{"formula": "Am6MoO12", "sg": "R-3", "xc": "DFT (r2SCAN)", "cell volume per atom [Å³/atom]": 14.6}
{"formula": "Ag3 F14 Zr2", "sg": "P-1", "xc": "DFT (r2SCAN)", "shortest Zr–F bond length [Å]": 1.95, "shortest Ag–F bond length [Å]": 2.02}